r2SCAN meta-GGA predicts that Sr₃Mg₉Ag₂ (Immm) has an avg. Bader charge (Sr) of 1.27 e, an avg. Bader charge (Mg) of 0.28 e and an avg. Bader charge (Ag) of -3.17 e.
r2SCAN meta-GGA predicts that Hf₃Ni₇ (P1̄) has an avg. Bader charge (Hf) of 1.59 e and an avg. Bader charge (Ni) of -0.68 e.
r2SCAN meta-GGA gives MgNi₂Ga (Fm3̄m) an avg. Bader charge (Mg) of 1.59 e, an avg. Bader charge (Ni) of -0.76 e and an avg. Bader charge (Ga) of -0.07 e.
r2SCAN meta-GGA predicts that Ni21InB20 (Pm-3m) has an avg. Bader charge (Ni) of 0.22 e, an avg. Bader charge (In) of 0.61 e and an avg. Bader charge (B) of -0.26 e.
r2SCAN+rVV10 gives PbSe (P63mc) an avg. Bader charge (Pb) of 0.93 e and an avg. Bader charge (Se) of -0.93 e.
r2SCAN meta-GGA gives Zr₆RhCu₅ (Cmmm) an avg. Bader charge (Zr) of 1.33 e, an avg. Bader charge (Rh) of -1.93 e and an avg. Bader charge (Cu) of -1.21 e.
r2SCAN meta-GGA predicts that La2PdPt3Ga4 (P-4m2) has an avg. Bader charge (La) of 1.67 e, an avg. Bader charge (Pd) of -0.65 e, an avg. Bader charge (Pt) of -1.41 e and an avg. Bader charge (Ga) of 0.39 e.
r2SCAN meta-GGA predicts that Zn₂In (P6₃/mmc) has an avg. Bader charge (Zn) of -0.06 e and an avg. Bader charge (In) of 0.11 e.
r2SCAN meta-GGA gives Y₆Mn₂In (Immm) an avg. Bader charge (Y) of 1.05 e, an avg. Bader charge (Mn) of -1.96 e and an avg. Bader charge (In) of -2.39 e.
r2SCAN meta-GGA gives Heusler Ni2ZrGa (Fm-3m) an avg. Bader charge (Ni) of -0.72 e, an avg. Bader charge (Zr) of 1.54 e and an avg. Bader charge (Ga) of -0.11 e.
r2SCAN meta-GGA gives Cu₂Sn₃ (R3̄c) an avg. Bader charge (Cu) of -0.36 e and an avg. Bader charge (Sn) of 0.24 e.
r2SCAN meta-GGA predicts that Ni₂PtIn (I4/mmm) has an avg. Bader charge (Ni) of 0.05 e, an avg. Bader charge (Pt) of -0.83 e and an avg. Bader charge (In) of 0.73 e.
r2SCAN meta-GGA gives Hf₆IrGa₂ (P6̄2m) an avg. Bader charge (Hf) of 0.99 e, an avg. Bader charge (Ir) of -2.71 e and an avg. Bader charge (Ga) of -1.61 e.
r2SCAN meta-GGA predicts that CaCO3-IIIb (P-1) has an avg. Bader charge (Ca) of 1.67 e, an avg. Bader charge (C) of 2.37 e and an avg. Bader charge (O) of -1.34 e.
r2SCAN meta-GGA predicts that La₆Ru₂RhAu (R3) has an avg. Bader charge (La) of 1.12 e, an avg. Bader charge (Ru) of -1.76 e, an avg. Bader charge (Rh) of -1.73 e and an avg. Bader charge (Au) of -1.50 e.
r2SCAN+rVV10 gives Ga₂Te₃ (Cm) an avg. Bader charge (Ga) of 0.64 e and an avg. Bader charge (Te) of -0.43 e.
r2SCAN meta-GGA predicts that FeRh₂ (Cmmm) has an avg. Bader charge (Fe) of 0.69 e and an avg. Bader charge (Rh) of -0.34 e.
r2SCAN meta-GGA gives Y₂MnSi (Amm2) an avg. Bader charge (Y) of 1.49 e, an avg. Bader charge (Mn) of -1.00 e and an avg. Bader charge (Si) of -1.98 e.
r2SCAN meta-GGA gives EuSiTeO6 (P312) an avg. Bader charge (Eu) of 1.82 e, an avg. Bader charge (Si) of 3.31 e, an avg. Bader charge (Te) of 3.30 e and an avg. Bader charge (O) of -1.40 e.
r2SCAN+rVV10 gives BaSrSeS (R3m) an avg. Bader charge (Ba) of 1.44 e, an avg. Bader charge (Sr) of 1.52 e, an avg. Bader charge (Se) of -1.46 e and an avg. Bader charge (S) of -1.50 e.
r2SCAN meta-GGA predicts that Zr₂Ni₃Si (P6₃/mmc) has an avg. Bader charge (Zr) of 1.45 e, an avg. Bader charge (Ni) of -0.77 e and an avg. Bader charge (Si) of -0.58 e.
r2SCAN+rVV10 gives Rb₂OsCl₆ (I4/mmm) an avg. Bader charge (Rb) of 0.88 e, an avg. Bader charge (Os) of 1.52 e and an avg. Bader charge (Cl) of -0.54 e.
r2SCAN meta-GGA gives Sr₂Pd₂Al (C2/c) an avg. Bader charge (Sr) of 1.30 e, an avg. Bader charge (Pd) of -1.66 e and an avg. Bader charge (Al) of 0.73 e.
r2SCAN+rVV10 predicts that BaCuAmSe₃ (Cmcm) has an avg. Bader charge (Ba) of 1.45 e, an avg. Bader charge (Cu) of 0.32 e, an avg. Bader charge (Am) of 1.59 e and an avg. Bader charge (Se) of -1.12 e.